Calculations on the aqueous cleavage of the Ti-N bond of Ti(OOH)(OH)2-NHTi(OH)3 (a cluster model of titanium nitride in peroxide) by HO2⁻ (keeping its O-O bond) (3 additional explicit H₂O, etchant at 1 mol L⁻¹, path starting with binding of the new group at the metal center) with LC-ωPBE-D3(BJ)/SMD//B3LYP-D4 (remark: this method missed its lab check; the metal has fewer neighbors than in many solids, so may react far more easily than its film; the metal may hold too few waters; ωB97M-V's barriers on metals are below measured ones; forms with a further bridge, which can be much lower, were left out) yield an activation free energy at 25 °C (largest rise from the reactants or any earlier minimum) of 31.3 kJ mol⁻¹ and a log10 of the per-bond transition state theory rate in s⁻¹ at 25 °C in 1 M etchant of 7.3.

With LC-ωPBE-D3(BJ)/SMD//B3LYP-D4, we obtain for hydrolysis of Si(OH)F2–OSiH3 (a cluster mimicking SiO2) at the Si–O bond promoted by H3PO4(aq) (3 extra explicit H2O, [etchant] = 1 M, associative pathway) (remark: this method missed its lab check) an activation free energy at 25 °C (largest rise from the reactants or any earlier minimum) of 59.3 kJ mol⁻¹ and a log10 of the per-bond transition state theory rate in s⁻¹ at 25 °C in 1 M etchant of 2.4.

With ωB97M-V/C-PCM//B3LYP-D4, we obtain for the solution-phase Si-Si bond oxidation of Si(SiH3)F2-SiH3 (Si cluster model, oxidizer: Br2, solvent: water) (oxidation by a one-step mechanism, 1 mol dm⁻³ etchant, 3 explicit water molecules added) (remark: this method missed its lab check) an activation free energy at 25 °C (largest rise from the reactants or any earlier minimum) of 77.9 kJ mol⁻¹ and a log10 of the per-bond transition state theory rate in s⁻¹ at 25 °C in 1 M etchant of -0.9.

Calculations on the aqueous cleavage of the Si-N bond of SiF3-NHSiH3 (a cluster model of silicon nitride) by F⁻ (1 further explicit water, etchant at 1 mol/L, associative path) with DLPNO-CCSD(T)/CBS//B3LYP-D4 plus ωB97M-V/SMD solvation (remark: this method missed its lab check; another path, with a much lower barrier, may be taken instead; with so few waters the separated reactants lie too high, so the etchant seems too reactive; ωB97M-V's Si-N barriers are far below those from measured etch rates) yield an activation free energy at 25 °C (largest rise from the reactants or any earlier minimum) of 79.1 kJ mol⁻¹ and a log10 of the per-bond transition state theory rate in s⁻¹ at 25 °C in 1 M etchant of -1.1.

With ωB97M-V/C-PCM//B3LYP-D4, we obtain for the oxidation of the In–Sb bond in the InSb cluster model InCl2(H2O)-SbH2 by Br2 in aqueous solution (+3 explicit H₂O, c(etchant) = 1 mol/L, stepwise oxidation, alternative to the most favorable path found) (remark: this method missed its lab check; rough, as a constrained structure stands in for a saddle; the vibrations don't confirm a saddle; the metal has fewer neighbors than in many solids, so may react far more easily than its film; the metal may hold too few waters; ωB97M-V's barriers on metals are below measured ones) an activation free energy at 25 °C (largest rise from the reactants or any earlier minimum) of 55.2 kJ mol⁻¹.

With r2SCAN-D4/SMD//B3LYP-D4, we obtain for the aqueous reaction Si(OH)2NH(SiH2NH)2 (ring cluster model of silicon nitride) + OH⁻ with Si–N cleavage at Si(OH)2-NH (3 added explicit waters, c(etchant) = 1 mol/L, associative path instead of the lowest path located) (remark: this method missed its lab check; ωB97M-V's Si-N barriers are far below those from measured etch rates) an activation free energy at 25 °C (largest rise from the reactants or any earlier minimum) of 49.4 kJ mol⁻¹.

With ωB97M-V/SMD//B3LYP-D4, we obtain for the aqueous cleavage of the Si-N bond of Si(NH2)2F-NHSiH3 (a cluster model of silicon nitride) by H3PO4 (3 further explicit waters, etchant at 1 mol/L, associative path) (remark: this method missed its lab check; probably overstates the barrier, as another protonated group would leave first; ωB97M-V's Si-N barriers are far below those from measured etch rates) an activation free energy at 25 °C (largest rise from the reactants or any earlier minimum) of 26.8 kJ mol⁻¹ and a log10 of the per-bond transition state theory rate in s⁻¹ at 25 °C in 1 M etchant of 8.1.

With ωB97M-V/C-PCM//B3LYP-D4, we obtain for the aqueous cleavage of the Si-Ge bond of SiH(SiH3)2-GeH3 (a cluster model of SiGe) by OH⁻ (3 further explicit waters, etchant at 1 mol/L, associative path) (remark: this method missed its lab check; ωB97M-V's barriers for Ge and SiGe are far above those from measured etch rates) an activation free energy at 25 °C (largest rise from the reactants or any earlier minimum) of 50.5 kJ mol⁻¹ and a log10 of the per-bond transition state theory rate in s⁻¹ at 25 °C in 1 M etchant of 4.0.

Calculations on the oxidation of the Si–Ge bond in the SiGe cluster model SiH(GeH3)(SiH3)-GeH3 by H2O2 in aqueous solution (with 3 extra water molecules treated explicitly, 1 mol L⁻¹ etchant, oxidation via a multistep mechanism) with LC-ωPBE-D3(BJ)/SMD//B3LYP-D4 (remark: this method missed its lab check; ωB97M-V's barriers for Ge and SiGe are far above those from measured etch rates) yield an activation free energy at 25 °C (largest rise from the reactants or any earlier minimum) of 158.2 kJ mol⁻¹ and a log10 of the per-bond transition state theory rate in s⁻¹ at 25 °C in 1 M etchant of -14.9.

With PBE0-D3(BJ)/SMD//B3LYP-D4, we obtain for the aqueous oxidation of the Si-H bond of Si(SiH3)(PH2)(OH)-H (a cluster model of silicon with phosphorus) by H2O2 (+3 explicit H₂O, c(etchant) = 1 mol/L, stepwise oxidation, alternative to the most favorable path found) (remark: this method missed its lab check) an activation free energy at 25 °C (largest rise from the reactants or any earlier minimum) of 107.8 kJ mol⁻¹.

Calculations on neutral hydrolysis of the Si–C bond of the SiC or SiCO model cluster Si(OH)3-CH2SiH3 in water (3 further explicit waters, in pure water, an alternative to the lowest path found, dissociative path) with PBE0-D3(BJ)/SMD//B3LYP-D4 (remark: this method missed its lab check) yield an activation free energy at 25 °C (largest rise from the reactants or any earlier minimum) of 186.5 kJ mol⁻¹.

With ωB97M-V/SMD//B3LYP-D4, we obtain for Ge–O bond cleavage in Ge(OH)3-OGe(OH)3 (a cluster model of GeO2) by OH⁻ in aqueous solution (3 extra explicit H2O, [etchant] = 1 M, associative pathway) (remark: this method missed its lab check) an activation free energy at 25 °C (largest rise from the reactants or any earlier minimum) of 39.3 kJ mol⁻¹ and a log10 of the per-bond transition state theory rate in s⁻¹ at 25 °C in 1 M etchant of 5.9.

With PBE0-D3(BJ)/SMD//B3LYP-D4, we obtain for the Si–H bond-breaking reaction of the model silicon cluster SiH2(SiH3)-H with water in the aqueous phase (in neat water with 3 additional explicit waters, direct route without adduct formation) (remark: this method missed its lab check) an activation free energy at 25 °C (largest rise from the reactants or any earlier minimum) of 119.1 kJ mol⁻¹ and a log10 k (Eyring, per bond, k in s⁻¹, 25 °C, pure water) of -8.1.

Calculations on the aqueous cleavage of the Hf-N bond of Hf(OH)3-NH2 (a cluster model of the oxidised surface of a nitride of Hf) by HF with H3O⁺ (3 further explicit waters, etchant at 1 mol/L, its parts already together, a path on which the metal first binds the new group) with ωB97M-V/C-PCM//B3LYP-D4 (remark: this method missed its lab check; the metal has fewer neighbors than in many solids, so may react far more easily than its film; the metal may hold too few waters; ωB97M-V's barriers on metals are below measured ones) yield an activation free energy at 25 °C (largest rise from the reactants or any earlier minimum) of 77.2 kJ mol⁻¹ and a common logarithm of the transition-state theory (TST) rate per bond per second with 1 molar pre-associated etchant at 25 °C of -0.7.

With ωB97M-V/C-PCM//B3LYP-D4, we obtain for the aqueous oxidation of the Si-Si bond of SiH(OSiH3)(SiH3)-SiH3 (a cluster model of silicon's native oxide) by HO2⁻ (with 3 extra water molecules treated explicitly, 1 mol L⁻¹ etchant, oxidation via a multistep mechanism) (remark: this method missed its lab check) an activation free energy at 25 °C (largest rise from the reactants or any earlier minimum) of 29.5 kJ mol⁻¹ and a log10 of the per-bond transition state theory rate in s⁻¹ at 25 °C in 1 M etchant of 7.6.

Calculations on the aqueous cleavage of the Sn-O bond of Sn(OH)3-OZn(OH)(H2O)2 (a cluster model of an oxide of In, Ga, Zn or Sn, such as IGZO or ITO) by F⁻ (3 additional explicit H₂O, etchant at 1 mol L⁻¹, path starting with binding of the new group at the metal center) with LC-ωPBE-D3(BJ)/SMD//B3LYP-D4 (remark: this method missed its lab check; the metal has fewer neighbors than in many solids, so may react far more easily than its film; the metal may hold too few waters; ωB97M-V's barriers on metals are below measured ones; forms with a further bridge, which can be much lower, were left out) yield an activation free energy at 25 °C (largest rise from the reactants or any earlier minimum) of 54.6 kJ mol⁻¹ and a log10 of the per-bond transition state theory rate in s⁻¹ at 25 °C in 1 M etchant of 3.2.